Simulation summary

## (010) TaRh2 surface (Cmmm, orthorhombic), 6.0 Å film
PBEsol results
average DOS within approximately ±0.2 eV of the Fermi level: 0.633 states/eV per atom